Simulation summary

According to optB86b-vdW, P substituting for O (P_O) (site 2 of 3) in SrTa4O11 (P6322) (site fraction 1/22) (remark: doubtful: it includes the strain energy of another functional's geometry) has a substitution energy of 6.85 eV.